formula  space group  theory  result
CdCu$_{2}$I$_{4}$  I-42m  GGA-PBEsol  volume 31.8 Å³/atom
NbCo$_{2}$NiSi$_{5}$  P3m1  DFT-LDA  density of states within about 0.2 eV of the Fermi level 0.244 states/eV per atom